First-principles data

| Crystal | Space group | System | Method | Remark | Q_eff (Sc vacancy, ∥ c, 300 °C), formation plus migration [eV] | Q_eff (Si vacancy, ∥ c, 300 °C), formation plus migration [eV] | E_a = E_f + E_m for diffusion along [001] mediated by Sc antisite-vacancy pairs at 300 °C, effective value [eV] | Effective E_a of diffusion by the divacancy mechanism at 300 °C, c direction, sum of formation and migration energies [eV] | Q_eff (Sc interstitial, ∥ c, 300 °C), formation plus migration [eV] | Q_eff (Si interstitial, ∥ c, 300 °C), formation plus migration [eV] |
|---|---|---|---|---|---|---|---|---|---|---|
| ScSi | Cmcm, orthorhombic | 0.2 at.% excess Si | r2SCAN + dilute-defect thermodynamics | this method missed its lab check on diffusion in compounds | 2.87 | 4.30 | 11.44 | 4.80 | 8.14 | 3.15 |